DFT results

A slab model of the (001) surface of AgSnMnTe3 (roughly 9 angstroms thick, using the ordered phase's crystallographic axes) was studied in HSE06, where its magnetization M equals 0.67 μB per atom.
A slab model of the (10-10) surface of Ti6NiAs2 (roughly 12 angstroms thick, using the ordered phase's crystallographic axes) was studied in r²SCAN, where its magnetization M equals 0.22 μB per atom.
InCrO3 (R-3) was studied in PBEsol, where its magnetization M equals 0.60 μB per atom.
Within HSE12, the (10-11) face of Fe3Ga2 (R-3m) (6.7-Å-thick slab) is found to have a magnetization M of 1.73 μB per atom.